First-principles data

Formula; Space group; Case; Method; Remark; Result; experiment
InAsO4; I41/amd; -; GGA-PBEsol; -; calculated electronic band gap 1.70 eV; -
HgCd3STe3; P3m1, trigonal; -0.5% [11-20] uniaxial strain; PET-MAD-S 1.6 (machine-learned potential); without LO-TO splitting; highest phonon wavenumber at q = 0 (without LO–TO splitting) 262 cm^-1; -
ZnPdAu6; I4/mmm; on the lattice of CdPdAu6; HSEsol; -; calculated electronic band gap 0.00 eV; -
NbLu2KO6; R3, rhombohedral; -; r²SCAN; -; volume 14.0 Å^3/atom; -
AlInCu2Se2S2; P1, triclinic; -; GGA-PBEsol; -; enthalpy of formation -0.59 eV per atom; -
Zn2Au3; C2/m, monoclinic; -; SG4; -; volume 15.6 Å^3/atom; -
Bi6Ca4O13; Amm2, orthorhombic; at p = 10 GPa; MACE-MPA-0+D3(BJ) (machine-learned potential); -; lowest zone-centre optic mode frequency (negative when imaginary) 59.81 cm^-1; -
Cu2CaP; I-4m2, tetragonal; -; TM; -; volume 17.7 Å^3/atom; -
GaB3N4; P-43m, cubic; -; LDA; -; enthalpy of formation -1.10 eV per atom; -
Ga2PdPtTi2; P-6m2, hexagonal; at p = 12 GPa; r²SCAN; -; lowest zone-centre optic mode frequency (negative when imaginary) 80.62 cm^-1; -
AlPtCa; P-62m, hexagonal; -; HSE; -; "near-Fermi-level density of states (DOS, window half-width ≈ 0.2 eV) 0.316 states/eV per atom; Hill shear modulus 36.62 GPa; E_Hill 96.66 GPa; second-order elastic constant C11 124.4 GPa; second-order elastic constant C12 74.08 GPa; second-order elastic constant C13 62.85 GPa"; -
CuPt2LaSi2; P-3m1, trigonal; -; r²SCAN; -; "mass per unit volume 10.09 g/cc; average nearest-neighbor distance ⟨d_NN⟩ 2.603 angstrom; lattice constant a 4.185 angstrom; lattice constant c 7.037 angstrom; mean distance between the copper site and the 12 closest atoms 2.737 angstrom"; -
TlAu2Sb; Pm; -; rMS-RPBEl; -; enthalpy of formation -0.04 eV per atom; -
Sc2Cu2STe3; C2, monoclinic; under biaxial strain of +1.5% in the (100) plane; LDA; -; "strain energy E_s 2.912 meV atom⁻¹; average in-plane stress (tensile positive) 1.453 GPa"; -
AlSb; Pa-3, cubic; -; PET-OMAD-S+D3(BJ) (machine-learned potential); -; enthalpy of formation 0.03 eV per atom; AlSb (F-43m): formation enthalpy -50.2 kJ/mol
AgCu2Al2; Cm; -; GGA-PBEsol; without LO-TO splitting; highest phonon wavenumber at q = 0 (without LO–TO splitting) 324 cm^-1; -